ordered PdSi₀.₅Ge₀.₅(010) slab [#26], 6.2 Å film by r²SCAN -> specific surface energy 1.61 J m-2
Hf₂S₃O(001) slab [#4], 13.1 Å film by GGA-PBE -> specific surface energy 0.67 J m-2
Ag (silver) [#225], (110) slab, 7.2 Å film by DFT-LDA (remark: doubtful: it includes the strain energy of another functional's geometry) -> specific surface energy 1.38 J m-2; vs observed: Ag (Fm-3m): mean surface energy 1.12 J/m² (polycrystal)
SrAl₂Si₂(11-20) slab [#164], 10.4 Å film by r²SCAN (remark: doubtful: it includes the strain energy of another functional's geometry) -> specific surface energy 0.86 J m-2
Co₂GaAs(001) slab [#4], 14.2 Å film by SevenNet-l3i5 (machine-learned potential) -> specific surface energy 0.92 J m-2
chalcopyrite silver gallium sulfide(110) slab, 8.2 Å film by PET-OMat-S (machine-learned potential) -> specific surface energy 0.33 J m-2
ordered Hf₀.₅Ti₀.₅Si(010) slab [#26], 15.4 Å film by PET-OMat-S (machine-learned potential) -> specific surface energy 2.24 J m-2
NbWMo(100) slab [#42], 8.0 Å film by MACE-MPA-0 (machine-learned potential) -> specific surface energy 3.18 J m-2
Nb₂CN(100) slab [#44], 7.6 Å film by GGA-PBEsol -> specific surface energy 3.34 J m-2
orthorhombic PtSi [Pnma], (010) surface, 9.0 Å film by PET-MAD-S 1.6 (machine-learned potential) -> specific surface energy 1.60 J m-2
β-NaFeO2-type zinc germanium nitride(100) slab, 13.6 Å film by PBE+U (remark: doubtful: it includes the strain energy of another functional's geometry) -> specific surface energy 1.63 J m-2
ordered Ta₀.₅Nb₀.₅Te₄(100) slab [#89], 13.0 Å film by GGA-PBEsol -> specific surface energy 0.17 J m-2
Cs2ClBr [R-3m], (10-10) surface, 7.4 Å film by GGA-PBE -> specific surface energy 0.18 J m-2
YSn3 [Pm-3m], (111) surface, 10.6 Å film by PET-MAD-S 1.6 (machine-learned potential) -> specific surface energy 0.45 J m-2
alpha-lithium oxide(111) slab, 10.7 Å film by rigid-ion Morse (force field) -> specific surface energy 0.65 J m-2
Ta2NbGe6 [C222], (001) surface, 6.8 Å film by PET-OMAD-S (machine-learned potential) -> specific surface energy 1.81 J m-2
ordered In₀.₅Al₀.₅Bi(11-20) slab [#166], 4.3 Å film by DFT-LDA (remark: doubtful: it includes the strain energy of another functional's geometry) -> specific surface energy 0.47 J m-2
α-zirconium(11-20) slab [#194], 9.6 Å film by r²SCAN -> specific surface energy 1.75 J m-2; vs observed: Zr (α (hcp), P63/mmc): mean surface energy 1.9 J/m²
AlSb [F-43m], (110) surface, 8.7 Å film by MACE-MPA-0+D3(BJ) (machine-learned potential) -> specific surface energy 0.72 J m-2
dhcp gold(0001) slab, 12.0 Å film by GGA-PBEsol -> specific surface energy 0.94 J m-2; vs observed: Au (Fm-3m): mean surface energy 1.41 J/m² (near melting point)
Nb3Mo4 [C2/m], (110) surface, 4.4 Å film by PET-MAD-S 1.6 (machine-learned potential) -> specific surface energy 2.77 J m-2
CoPtCu [P3m1], (11-20) surface, 5.3 Å film by EAM (force field) -> specific surface energy 2.42 J m-2
MoReS₂Te₂(110) slab [#44], 5.0 Å film by RPBE (remark: doubtful: it includes the strain energy of another functional's geometry) -> specific surface energy 0.35 J m-2
Nb [Im-3m], (110) surface, 18.5 Å film by GGA-PBEsol -> specific surface energy 2.30 J m-2; vs observed: Nb (Im-3m): mean surface energy 2.1 J/m² (high temperature, near melting point)